Simulation summary

## CaS4Sn3 [Cmmm], P_S defect (next to 2 Ca and 4 Sn), 1 in 16
r2SCAN results
length of lattice vector b: 11.54 Å
lattice parameter c: 4.077 Å
mean distance between the dopant and its 6 nearest neighbours: 2.842 Å

## α′-gallium sesquisulfide [Cc], Se_Ga defect (site 2 of 2), 25% Se
r2SCAN results
length of lattice vector b: 6.713 Å
lattice parameter c: 7.334 Å
mean distance between the dopant and its 4 nearest neighbours: 2.611 Å
per-atom volume change ΔV/V0: 11.47 %

## F3GaRb [P-1]
r2SCAN results
remark: doubtful
length of lattice vector b: 6.668 Å
average nearest-neighbor distance: 2.024 Å
shortest interatomic distance: 1.823 Å

## CdNa2Sb2Yb [Pmc2_1]
PBEsol results
remark: doubtful
length of lattice vector b: 9.129 Å
lattice parameter c: 7.621 Å